First-principles data

InAlP2 (P-4m2) with Sn on 3.12% of the Al sites (3.4×10²⁰ cm⁻³), ordered alloy, periodic array of neutral dopants, at the undoped r2SCAN lattice, no spin-orbit coupling | TASK on r2SCAN geometries (remark: not checked against measurements; one dopant per cell can't show mixed charge states) | number of free carriers each dopant contributes to the host bands 0.00